Compound, Symmetry, Theory, Remark, Result
Ti2Ge3C5, P3m1, r2SCAN, doubtful, c-axis κ_lat at 300 K 44.27 W/(m K)
In4P2AsSb, R3m, PBEsol, doubtful, c-axis κ_lat at 300 K 7.602 W/(m K)
sodium lithium oxide (NaLiO₂), P6₃/mmc, PBEsol, -, elastic tensor component C13 26.17 GPa; elastic tensor component C33 137.3 GPa; elastic tensor component C44 31.48 GPa; Poisson's ratio from the Hill-averaged bulk and shear moduli 0.237; aggregate compressional wave velocity VP 6.821 km s⁻¹; aggregate shear-wave velocity VS 4.004 km s⁻¹
AgCuGa4, P4/mmm, LDA, -, E_form -0.1 eV per atom